PET-OMAD-S (machine-learned potential) gives NbTe2 (space group Pa-3) (remark: doubtful: it includes the strain energy of another functional's geometry) a total energy relative to the octahedrally coordinated 1T polytype of 369.6 meV atom⁻¹.